Computed values

r²SCAN gives tetragonal Mg7Ti9N16 in P-42m a bulk modulus of 222 GPa.
r²SCAN gives hexagonal SnSb in P63/mmc a shear modulus of 29 GPa and a Young's modulus of 75 GPa.
r²SCAN predicts that a (2 1 1)-oriented surface of cubic Ru3Sn4Sb3 in Im-3m has a work function of 4.48 eV.
r²SCAN predicts that monoclinic ordered Tl2Hg0.5Zn2.5Te4 in C2 has a bulk modulus of 31 GPa.
r2SCAN, with independent particles gives tetragonal Sc2RuAl in P4/mmm (gap: HSE06, wavelength: 365, period: 100, width: 30, height: 150) a film's refractive index n at 365 nm of 2.83 and a film's extinction coefficient k at 365 nm of 2.52.
r2SCAN+rVV10 gives a (2 1 0)-oriented surface of cubic Ca2Ta2O6F in Fd-3m (remark: perhaps lowered by a distortion) a surface energy of 1.20 J/m2.
r²SCAN gives orthorhombic GaSbO4 in Cmmm a calculated least direct gap of 1.93 eV.
r2SCAN+rVV10 predicts that a (1 2 0)-oriented surface of orthorhombic NF3 in Pnma has a surface energy of 0.10 J/m2.
r2SCAN, Reuss's bound at 300 K predicts that monoclinic Y7ZrW4N16 in Pm has a Reuss bulk modulus at 300 K by r2SCAN of 135.4 GPa.
r²SCAN predicts that rhombohedral Cs6Sn43H6 in R32 has a shear modulus of 15 GPa and a Young's modulus of 37 GPa.
r²SCAN gives rhombohedral Mg2Si in R-3 a magnetic moment of 0.00 μB/atom.
Boltzmann equation in r2SCAN, with S's mass set to 79 gives cubic Gd3PS3 in Pm-3m (temperature: 300, mass of: S, mass: 79.0) (remark: without scattering by spins) a mean lattice thermal conductivity at 300 K by the Boltzmann equation in r2SCAN, with one element's mass changed of 5.71 W/(m K), a lattice thermal conductivity in its best direction at 300 K by the Boltzmann equation in r2SCAN, with one element's mass changed of 5.71 W/(m K), a lattice thermal conductivity in its worst direction at 300 K by the Boltzmann equation in r2SCAN, with one element's mass changed of 5.71 W/(m K), a ratio of the best direction's lattice thermal conductivity to the worst's at 300 K by the Boltzmann equation in r2SCAN, with one element's mass changed of 1.00, a mean lattice thermal conductivity with one isotope of each element at 300 K by the Boltzmann equation in r2SCAN, with one element's mass changed of 5.76 W/(m K) and a lattice thermal conductivity along a at 300 K by the Boltzmann equation in r2SCAN, with one element's mass changed of 5.71 W/(m K).
r2SCANh gives NaYVWO6 in P21 a largest atomic moment of 2.01 μB, a magnetisation of 0.00 T and a lead of parallel spins over the best other order of -38 meV per magnetic atom.
r²SCAN gives trigonal ThAl4C4 in P-3m1 a density of 5.43 g/cm³, an energy above competing phases of 82 meV/atom and a cohesive energy of 5.89 eV/atom.
vdW-DF3-opt2 gives monoclinic PdRe2O8 in C2/c a density of 5.81 g/cm³ and an energy above competing phases of 44 meV/atom.
HSE06+D3 gives trigonal Mg2As2Te2S3 in P-3m1 a calculated band gap of 1.42 eV.